CsPtHg3 (Pm-3m), (210) surface / r²SCAN / E_vac − E_F 2.78 eV
HgMg2S3 (Cmc21), temperature: 300 / r2SCAN+rVV10 / lattice thermal conductivity along the c axis at 300 K (BTE, r2SCAN) 2.91 W/m·K
AuBiNa (F-43m) / the Boltzmann equation for a metal (on r2SCAN's electron-phonon coupling, with PBEsol's spin-orbit correction) / electron mean free path λ (300 K) 6.18 nm / intrinsic (phonon-limited) resistivity ρ_e-ph at T = 300 K (r²SCAN plus SOC correction, if any) 29.88 micro-ohm cm / 300 K resistivity of 8-nm-wide square nanowires from r2SCAN, corrected for spin-orbit interaction where applicable 42.3 micro-ohm cm / electron Drude lifetime τ_D at T = 300 K from r2SCAN, with spin–orbit correction if any 9.4 fs / ratio of worst-direction to best-direction resistivity in r2SCAN, after any SOC correction 1.00 / phonon-limited resistivity at 300 K along the most conductive direction (r2SCAN, with any spin-orbit correction) 29.88 micro-ohm cm
BaGeO6Te (P312) / r²SCAN / ε_s 9.7
HgP2 (P63/mmc) / Boltzmann transport at a constant relaxation time (r2SCAN's bands fitted to HSE06's, with spin-orbit coupling) / n-type Seebeck coefficient S (CRTA, n = 10²¹ cm⁻³, T = 600 K) -69 uV/K / conductivity effective mass m*_c at 600 K for a hole concentration of 10²¹ cm⁻³ 0.41 m0 / Seebeck coefficient at 600 K and a hole concentration of 10²¹ cm⁻³ in the constant relaxation time approximation 125 uV/K / best-to-worst-axis S²σ ratio at 600 K, at the electron concentration that maximises the best-axis S²σ 2.0 / thermoelectric power factor (PF) anisotropy ratio, best/worst axis, with hole doping optimised for the best axis (T = 600 K) 1.0 / Fermi surface complexity factor at an electron concentration of 10²¹ cm⁻³ and 600 K 11.0
AgGaGeS4 (P1) / strained cells' stresses (r2SCAN) / AMSET input longitudinal modulus 57 GPa
Ba3O (P63/mcm) / r²SCAN / modulus of rigidity 7 GPa / elastic modulus 19 GPa
CaMg2UN4 (I4/mmm) / r²SCAN / mass density 6.32 g/cm³ / E_hull (compound itself excluded from the hull) 52 meV per atom / crystal binding energy relative to isolated atoms 5.09 eV atom⁻¹